Computed values

formula	case	method	remark	aa component of the electronic dielectric tensor	ε_∞ (E ∥ b)	electronic (ion-clamped) permittivity along c
BaZrO₃ in the perovskite structure with 1 H_i and 1 Zr-site Y per 8 f.u.	lowest arrangement found, stress-free, space group P1, pseudocubic axes a ≤ b ≤ c	PBEsol on r2SCAN+rVV10 geometries	this method missed its lab check	4.81	4.76	4.85
NaCl-type MgO–ZnO superlattice with (110) orientation	1 and 1 cation planes in turn, stress-free, space group P4/mmm, pseudocubic axes a ≤ b	PBEsol on r2SCAN+rVV10 geometries	this method missed its lab check	4.24	4.24	4.25
perovskite-phase SrHfO₃ with 2 neodymium substituted for strontium and 1 strontium vacancy for every 8 formula units	lowest arrangement found, stress-free, space group Pm, pseudocubic axes a ≤ b ≤ c	PBEsol	the same calculation in PBEsol on the r2SCAN+rVV10 structure missed its lab check	4.44	4.45	4.52
Ruddlesden-Popper Ba4Zr3O10	(001) film at 0% biaxial strain, space group Cmce, the ideal Ruddlesden-Popper cell's axes a ≤ b	PBEsol	the same calculation in PBEsol on the r2SCAN+rVV10 structure missed its lab check; its symmetry isn't settled	4.75	4.75	4.77
NaCl-type MgO–ZnO superlattice with (001) orientation	2 and 1 cation planes in turn, stress-free, space group I4/mmm, pseudocubic axes a ≤ b	PBEsol on r2SCAN+rVV10 geometries	this method missed its lab check	3.85	3.85	3.75
perovskite BaZrO3 with 1 La for Ba and 1 Na for Ba in 8 formula units	lowest arrangement found, stress-free, space group P-4m2, pseudocubic axes a ≤ b ≤ c	PBEsol	the same calculation in PBEsol on the r2SCAN+rVV10 structure missed its lab check	4.92	4.92	4.92
RP-type layered perovskite Ca₄Hf₃O₁₀	(001) film at 0% biaxial strain, space group P21/c, the ideal Ruddlesden-Popper cell's axes a ≤ b	PBEsol on r2SCAN+rVV10 geometries	this method missed its lab check; the Ruddlesden-Popper cell can't hold tilts that may lower it	4.27	4.27	4.21
anatase TiO2 with 1 Er for Ti and 1 interstitial H in 16 formula units	lowest arrangement found, stress-free, space group Pm, the ideal anatase cell's axes a ≤ b	LDA	the same calculation in PBEsol on the r2SCAN+rVV10 structure missed its lab check	6.43	6.62	5.98
TiO₂:Pb,F (rutile, 1 Pb_Ti + 2 F_O in 16 f.u.)	lowest arrangement found, stress-free, space group C2, the ideal rutile cell's axes a ≤ b	PBEsol	the same calculation in PBEsol on the r2SCAN+rVV10 structure missed its lab check; the rutile cell can't hold a distortion that may lower it; the gap is narrow, which makes responses unsure	6.99	6.99	8.29
perovskite-phase BaTiO₃ with Sr occupying 1 of the Ba sites and Zr occupying 1 of the Ti sites in 8 formula units	one quasi-random cell, stress-free, space group R3m, pseudocubic axes a ≤ b ≤ c	LDA	the same calculation in PBEsol on the r2SCAN+rVV10 structure missed its lab check	5.91	5.91	5.91
perovskite BaZrO3 with 1 In for Zr and 1 Nb for Zr in 8 formula units	lowest arrangement found, stress-free, space group P-1, pseudocubic axes a ≤ b ≤ c	PBEsol on r2SCAN+rVV10 geometries	this method missed its lab check; its symmetry isn't settled	4.97	4.97	4.95
NaCl-type MgO with 2 Ti on Mg sites and 2 vacant Mg sites in 16 formula units	lowest arrangement found, stress-free, space group C2/m, pseudocubic axes a ≤ b ≤ c	LDA	the same calculation in PBEsol on the r2SCAN+rVV10 structure missed its lab check	3.74	3.68	3.60
Ruddlesden-Popper Sr₅Ti₄O₁₃ with Ti-site Sn substitution (x = 2/2 per formula unit)	lowest arrangement found, stress-free, space group Aea2, the ideal Ruddlesden-Popper cell's axes a ≤ b	PBEsol on r2SCAN+rVV10 geometries	this method missed its lab check; its symmetry isn't settled	5.37	5.37	5.18
RP-type layered perovskite Sr₄Zr₃O₁₀	(001) film at 0% biaxial strain, space group P21/c, the ideal Ruddlesden-Popper cell's axes a ≤ b	PBEsol	the same calculation in PBEsol on the r2SCAN+rVV10 structure missed its lab check; the Ruddlesden-Popper cell can't hold tilts that may lower it	4.46	4.46	4.41
anatase TiO2 with 1 In for Ti and 1 Sb for Ti in 16 formula units	lowest arrangement found, stress-free, space group Pm, the ideal anatase cell's axes a ≤ b	LDA	the same calculation in PBEsol on the r2SCAN+rVV10 structure missed its lab check	6.43	6.30	5.91
C-alloyed SrZrO₃ perovskite with 1 C on the Zr sublattice per 8 formula units	stress-free, space group P1, pseudocubic axes a ≤ b ≤ c	PBEsol	the same calculation in PBEsol on the r2SCAN+rVV10 structure missed its lab check	4.35	4.34	4.39